Simulation summary

amorphous InGaZnO4 of low density (5.53 g/cm³), O atom (bonded to 2 In, 1 Ga and 1 Zn at 1.88 to 2.26 Å), defect-free, quenched sample 5 by HSE06 on r2SCAN geometries (remark: such values missed their lab check; a learned potential made the glass; the sign means little, as η is near 1) -> C_Q (e²qQ/h) of ¹⁷O -3.07 MHz